Simulation summary

With HSE06-D3(BJ)//r2SCAN+rVV10, we obtain for the reaction OH* + PhPO3H2 → C6H6O3P* + H2O (with further changes of bonds; PhPO3H2 = phenylphosphonic acid) on amorphous HfO2 with 6.7 OH per nm² (1.19 nm² cell) (remark: r2SCAN+rVV10 missed its lab check on barriers; one patch of a glass that a learned potential made) an activation barrier (from the adsorbed state) of 0.10 eV and a transition-state energy (relative to the separated reactants) of -2.15 eV. Calculations on the etch step (*N)2(*NH)SiF + HF(g) + NH3(g) → (*N)2SiF2···*NH2 + NH3(g) (HF adding across the Si-N back bond (to *NH), with NH3 as the proton's relay) on β-Si3N4(0001) with 6.0 F and 6.0 NH per nm² (1.50 nm² cell) with HSE06-D3(BJ)//r2SCAN+rVV10 with a CCSD(T) cluster correction (remark: r2SCAN+rVV10 missed its lab check on barriers) yield an activation barrier (from the adsorbed state) of 1.30 eV, a transition-state energy (relative to the separated reactants) of 0.29 eV, a reverse barrier (from the adsorbed products) of 0.41 eV and an overall barrier (largest rise from any state to a later one, desorption included) of 1.35 eV. With rev-vdW-DF2//r2SCAN+rVV10, we obtain for the etch step (*O)SiF3 + HF(g) → *OH + SiF4(g) (HF breaking the last Si-O back bond) on OH-terminated SiO2(101) (α-cristobalite, single silanols, 4.9 OH nm⁻²) (simulation cell of 1.63 nm²) (remark: r2SCAN+rVV10 missed its lab check on barriers) an activation barrier (from the adsorbed state) of 1.15 eV, a transition-state energy (relative to the separated reactants) of 0.58 eV and a reverse barrier (from the adsorbed products) of 0.90 eV. With r2SCAN+rVV10, we obtain for the reaction SnCl4(g) → SnCl3* + Cl* (dissociative adsorption) at neighbouring atoms of two dimers in one row (bare Si and bare Si) on otherwise H-covered Si(001)-2×1 (2.36 nm² cell) (remark: this method missed its lab check on barriers; no saddle was found) an activation barrier (from the start of the path) of 0.00 eV. With ωB97M-V//r2SCAN+rVV10, we obtain for the reaction O-WF5* + H2O → O-WF4(OH)* + HF (co-reactant's ligand exchange; following O-H* + WF6 → O-WF5* + HF; the grafted W is bonded to one O and one OH of the surface) on amorphous InGaZnO4 with 6.9 OH per nm² (1.16 nm² cell) (remark: r2SCAN+rVV10 missed its lab check on barriers; one patch of a glass that a learned potential made) an activation barrier (from the adsorbed state) of 1.20 eV, a transition-state energy (relative to the separated reactants) of 0.27 eV and a reverse barrier (from the adsorbed products) of 0.74 eV. Calculations on the etch step *AlCl + *OH + HCl(g) → *AlCl-Cl + H2O(g) (HCl turning OH into H2O) on chlorinated α-Al2O3(0001), with 5.1 terminal Cl and 5.1 bridging OH per nm² (1.37 nm² cell) with HSE06-D3(BJ)//r2SCAN+rVV10 (remark: not checked against measurements) yield an activation barrier (from the adsorbed state) of 1.42 eV and a transition-state energy (relative to the separated reactants) of 1.21 eV. Calculations on the reaction SiHCl3(g) → SiHCl2* + Cl* (dissociative adsorption) at the two atoms of one dimer (bare Si and bare Si) on otherwise H-covered Si(001)-2×1, with one C atom just under the site (2.36 nm² cell) with HSE06-D3(BJ)//r2SCAN+rVV10 with a ωB97M-V cluster correction (remark: r2SCAN+rVV10 missed its lab check on barriers) yield an activation barrier (from the adsorbed state) of 0.18 eV, a transition-state energy (relative to the separated reactants) of -0.38 eV, a reverse barrier of 2.37 eV and an overall barrier (largest rise from any state to a later one) of 0.18 eV. Calculations on the reaction Al-N + NH3 → Al-NH2 + H-N of one molecule with one Al-N bond in amorphous AlN (at the bond with the lowest transition state found) with r2SCAN on r2SCAN+rVV10 geometries (remark: barely checked against measurements; a learned potential made the glass; probably about 0.2 eV too low, to judge by coupled cluster on molecules; the search is unsure in glasses with a metal; the molecule may have easier ways to react; the attacked bond doesn't fully break; includes the molecule's move from another atom, where it may react more easily) yield an activation barrier (from the molecule's lowest state beside the bond) of 0.11 eV. With ωB97M-V//r2SCAN+rVV10, we obtain for the etch step (*Si)SiF3 + HF(g) + H2O(g) → *SiH + H2O(g) + SiF4(g) (HF breaking the last Si-Si back bond, with H2O as the proton's relay; once the site has reacted with 2 HF) on Si0.5Ge0.5(100) (2×1) reconstruction with one H on each atom of the dimers (Si site, starting bond distances to F/F/F/Si = 1.58/1.59/1.59/2.33 Å, 1.22 nm² cell) (remark: r2SCAN+rVV10 missed its lab check on barriers; one random arrangement of the alloy) an activation barrier (from the adsorbed state) of 1.41 eV, a transition-state energy (relative to the separated reactants) of 0.69 eV and a reverse barrier (from the adsorbed products) of 2.75 eV. Calculations on the reaction Cl* + H* → HCl(g) (recombinative desorption) at neighbouring atoms of two dimers in one row (Ge-Cl and Ge-H) on hydrogen-passivated (2×1) reconstruction of the germanium (001) surface, outside the reaction site (A = 2.56 nm² per surface cell) with RPBE//r2SCAN+rVV10 (remark: r2SCAN+rVV10 missed its lab check on barriers; no saddle was found) yield an activation barrier of 1.66 eV.